First-principles data

When Ge9 Si1 [R3m] is calculated with r²SCAN (remark: doubtful), the electron band mass is 0.05 m₀. We ran MACE-MPA-0 (machine-learned potential) on TiZrCGe [P-6m2] (remark: without LO-TO splitting) and found that its highest optical phonon frequency at Γ is 507 cm⁻¹. When barium vanadium palladium oxide (BaV2PdO8) [P-3] (+1% equibiaxial strain in (11-20)) is calculated with GGA-PBEsol, the strain energy per atom is 0.828 meV per atom and the mean biaxial stress (tension positive) is 0.935 GPa. When half-Heusler TaIrGe is calculated with DFT-LDA, the electron band mass is 0.27 m₀. When LiZrPtIn intermetallic [F-43m] is calculated with r²SCAN, the orientation-averaged phonon thermal conductivity at room temperature is 8.445 W m-1 K-1 and the average lattice thermal conductivity of the isotopically pure crystal at room temperature is 8.625 W m-1 K-1. We ran GGA-PBEsol on platinum aluminum silicide (PtAlSi) [P4/nmm] and found that its electronic density of states near the Fermi level (within about 0.2 eV) is 0.353 states/eV per atom, its polarization-averaged intraband plasma energy is 6.614 eV, its ħω_p,ab is 7.076 eV, its unscreened plasma frequency along c is 5.576 eV, its ⟨ρλ⟩ (orientational average) is 10.87 10⁻¹⁶ Ω m² and its resistivity–mean free path product in the basal plane is 9.545 10⁻¹⁶ Ω m². When V3W intermetallic [Fm-3m] is calculated with r²SCAN, the electronic density of states near the Fermi level (within about 0.2 eV) is 1.338 states/eV per atom, the average band velocity magnitude at E_F is 4.451 10⁵ m/s, the polarization-averaged intraband plasma energy is 7.857 eV and the ⟨ρλ⟩ (orientational average) is 4.278 10⁻¹⁶ Ω m². We ran PET-OMAD-S (machine-learned potential) on PdAlSn intermetallic [F-43m] and found that its average volume per atom is 19.3 Å3/atom. When Cu2ScAlO4 [R-3m] (1 + 1 superlattice) is calculated with GGA-PBEsol, the Voigt–Reuss–Hill shear modulus is 56.56 GPa, the isotropic Young's modulus in the Voigt–Reuss–Hill (VRH) scheme is 151.8 GPa, the elastic stiffness c11 is 231.0 GPa, the elastic stiffness c12 is 79.31 GPa, the elastic stiffness c13 is 108.2 GPa and the elastic stiffness c33 is 476.2 GPa. When Cd2 Hg3 S1 Se1 Te3 [Cm] is calculated with Stillinger-Weber (force field), the Voigt–Reuss–Hill shear modulus is 19.64 GPa, the isotropic Young's modulus in the Voigt–Reuss–Hill (VRH) scheme is 51.84 GPa, the highest phonon frequency at q = 0 for the cell used in the calculation is 334.1 cm⁻¹, the Cd5SSeTe3–Hg5SSeTe3 mixing energy (Cm endmembers as reference) is -6.567 meV per atom, the polycrystalline Poisson's ratio ν (Hill average) is 0.320 and the longitudinal sound speed in the polycrystalline material is 3.218 km s⁻¹. When NbTiN2 [Pmc21] is calculated with HSE (remark: doubtful: it includes the strain energy of another functional's geometry), the enthalpy of formation is -1.34 eV/atom. When zirconium telluride (ZrTe2) [R-3m] (at 1.5 GPa) is calculated with r²SCAN+D3(BJ), the volumetric change is -5.095 %.